1. Ti(CH3)Cp2 adsorbed on Al-terminated Al3Ti(110): rev-vdW-DF2 shortest Ti–Al bond length between adsorbate and surface 2.98 Å, shortest C–Al bond length between adsorbate and surface 2.17 Å, max. Ti-C bond length (adsorbate) 2.40 Å, Ti–H bond length in the adsorbate 1.95 Å, C–H bond length in the adsorbate 1.14 Å, longest C-C bond length in the adsorbate 1.43 Å